the gas-phase ion-pair formation e⁻ + SnH2(OMe2) → SnH(OMe2)⁺ + H⁻ + e⁻; PBE0-D3(BJ)//ωB97X-D3(BJ) (remark: not checked against measurements); thermochemical threshold energy at 0 K 8.06 eV
V⁺ + Br + 2e⁻ channel of gas-phase VBr electron ionization; B2GP-PLYP-D3(BJ)//ωB97X-D3(BJ) (remark: not checked against measurements; includes a large, rough spin-orbit shift); thermochemical threshold energy at 0 K 10.27 eV
the gas-phase ion-pair formation e⁻ + B(CO) → B⁻ + CO⁺ + e⁻; PBE0-D3(BJ)//ωB97X-D3(BJ) (remark: not checked against measurements); thermochemical threshold energy at 0 K 15.14 eV
the gas-phase ion-pair formation e⁻ + GeH3(SMe) → GeH3⁺ + SMe⁻ + e⁻; ωB97M-V//ωB97X-D3(BJ) (remark: not checked against measurements); thermochemical threshold energy at 0 K 9.22 eV
gas-phase DEA reaction WH2F2 + e⁻ → WHF2 + H⁻; ωB97M-V//ωB97X-D3(BJ) (remark: not checked against measurements; a ground state's spin is unsure); thermochemical threshold energy at 0 K 2.25 eV
dissociative ionization of gaseous TaCl2Br into TaClBr + Cl⁺ + 2 e⁻ by electron impact; r2SCAN-D4//ωB97X-D3(BJ) (remark: not checked against measurements; a ground state's spin is unsure); thermochemical threshold energy at 0 K 17.84 eV
gas-phase DEA reaction BCl(OH)2 + e⁻ → B(OH)2 + Cl⁻; CCSD(T)//ωB97X-D3(BJ) (remark: not checked against measurements); thermochemical threshold energy at 0 K 1.67 eV
gas-phase ion-pair formation e⁻ + InMe2(PH3) → InMe2⁻ + PH3⁺ + e⁻; PBE0-D3(BJ)//ωB97X-D3(BJ) (remark: not checked against measurements); thermochemical threshold energy at 0 K 8.84 eV
gas-phase dissociative electron attachment e⁻ + Si(NMe2)(OH) → Si(NMe2)⁻ + OH; ωB97M-V//ωB97X-D3(BJ) (remark: not checked against measurements; a ground state's spin is unsure); thermochemical threshold energy at 0 K 5.15 eV
gas-phase dissociative electron attachment e⁻ + SiH2(NEt2) → SiH2⁻ + NEt2; CCSD(T)//ωB97X-D3(BJ) (remark: not checked against measurements); thermochemical threshold energy at 0 K 1.86 eV
gas-phase dissociative ionization e⁻ + ZrCl2(OMe)2 → ZrCl2(OMe)⁺ + OCH3 + 2 e⁻; B2GP-PLYP-D3(BJ)//ωB97X-D3(BJ) (remark: not checked against measurements); thermochemical threshold energy at 0 K 12.13 eV
gas-phase dissociative electron attachment e⁻ + ZrCl2(OEt) → ZrCl2⁻ + OEt; B2GP-PLYP-D3(BJ)//ωB97X-D3(BJ) (remark: not checked against measurements; a structure keeps a stray imaginary mode); thermochemical threshold energy at 0 K 3.91 eV
reaction H3PO3(g) + e⁻ → HOPHO⁻(g) + OH(g), parent molecule: phosphonic acid; B2GP-PLYP-D3(BJ)//ωB97X-D3(BJ) (remark: not checked against measurements); thermochemical threshold energy at 0 K 3.17 eV
the gas-phase dissociative electron attachment e⁻ + GaH2(SMe) → GaH2 + SMe⁻; PBE0-D3(BJ)//ωB97X-D3(BJ) (remark: not checked against measurements); thermochemical threshold energy at 0 K 1.79 eV
gas-phase DEA reaction SiH3SiH + e⁻ → Si(SiH3) + H⁻; PBE0-D3(BJ)//ωB97X-D3(BJ) (remark: not checked against measurements); thermochemical threshold energy at 0 K 2.46 eV
gas-phase DI channel e⁻ + GaF2(OH) → 2e⁻ + GaF(OH)⁺ + F; PBE0-D3(BJ)//ωB97X-D3(BJ) (remark: not checked against measurements); thermochemical threshold energy at 0 K 13.57 eV
gas-phase dissociative electron attachment e⁻ + TaMe3 → TaMe2⁻ + CH3; r2SCAN-D4//ωB97X-D3(BJ) (remark: not checked against measurements; a ground state's spin is unsure); thermochemical threshold energy at 0 K 2.70 eV
gas-phase dissociative ionization e⁻ + GeH3(OMe) → GeH3⁺ + OCH3 + 2 e⁻; CCSD(T)//ωB97X-D3(BJ) (remark: not checked against measurements); thermochemical threshold energy at 0 K 11.75 eV
gas-phase dissociative electron attachment e⁻ + SnF4(NMe3) → SnF3(NMe3)⁻ (as loosely held pieces) + F; PBE0-D3(BJ)//ωB97X-D3(BJ) (remark: not checked against measurements); thermochemical threshold energy at 0 K 1.50 eV
the gas-phase ion-pair formation e⁻ + PO(OMe)2 → P(OMe)2⁺ + O⁻ + e⁻; CCSD(T)//ωB97X-D3(BJ) (remark: not checked against measurements); thermochemical threshold energy at 0 K 10.41 eV
reaction IrBr(CO)(g) + e⁻ → IrBr⁻(g) + CO(g); r2SCAN-D4//ωB97X-D3(BJ) (remark: not checked against measurements; a ground state's spin is unsure); thermochemical threshold energy at 0 K 0.87 eV
gas-phase dissociative electron attachment e⁻ + AsEt3 → AsEt2 + C2H5⁻; B2GP-PLYP-D3(BJ)//ωB97X-D3(BJ) (remark: not checked against measurements); thermochemical threshold energy at 0 K 2.93 eV
gas-phase dissociative electron attachment e⁻ + MoCl4(OMe) → MoCl4 + OCH3⁻; B2GP-PLYP-D3(BJ)//ωB97X-D3(BJ) (remark: not checked against measurements); thermochemical threshold energy at 0 K 0.98 eV
gas-phase dissociative electron attachment e⁻ + TiF4(NMe3) → TiF3(NMe3)⁻ + F; PBE0-D3(BJ)//ωB97X-D3(BJ) (remark: not checked against measurements; a ground state's spin is unsure); thermochemical threshold energy at 0 K 5.45 eV
electron-impact fragmentation of C3H8 gas into the positive ion C2H5⁺ and the negative ion CH3⁻, parent molecule: propane; PBE0-D3(BJ)//ωB97X-D3(BJ) (remark: not checked against measurements); thermochemical threshold energy at 0 K 11.89 eV
gas-phase dissociative ionization e⁻ + SnMe(OH)3 → Sn(OH)3 + CH3⁺ + 2 e⁻; r2SCAN-D4//ωB97X-D3(BJ) (remark: not checked against measurements); thermochemical threshold energy at 0 K 12.75 eV
the gas-phase dissociative electron attachment e⁻ + Ta(O)Me3 → Ta(O)Me2 + CH3⁻; PBE0-D3(BJ)//ωB97X-D3(BJ) (remark: not checked against measurements); thermochemical threshold energy at 0 K 3.50 eV
the gas-phase dissociative ionization e⁻ + MoO(NMe2)2 → Mo(NMe2)2⁺ + O + 2 e⁻; B2GP-PLYP-D3(BJ)//ωB97X-D3(BJ) (remark: not checked against measurements); thermochemical threshold energy at 0 K 12.76 eV
reaction Nb(OH)4(g) + e⁻ → Nb(OH)3⁻(g) + OH(g); B2GP-PLYP-D3(BJ)//ωB97X-D3(BJ) (remark: not checked against measurements; spin-contaminated); thermochemical threshold energy at 0 K 4.22 eV
gas-phase DI channel e⁻ + NiClBr → 2e⁻ + NiBr⁺ + Cl; r2SCAN-D4//ωB97X-D3(BJ) (remark: not checked against measurements; a ground state's spin is unsure); thermochemical threshold energy at 0 K 12.78 eV
the gas-phase dissociative ionization e⁻ + Rh(OMe) → Rh⁺ + OCH3 + 2 e⁻; r2SCAN-D4//ωB97X-D3(BJ) (remark: not checked against measurements; an atom's spin-orbit lowering may be too small); thermochemical threshold energy at 0 K 10.22 eV
formation of the SbO⁺/O⁻ ion pair in electron collisions with free SbO2 molecules; r2SCAN-D4//ωB97X-D3(BJ) (remark: not checked against measurements); thermochemical threshold energy at 0 K 9.99 eV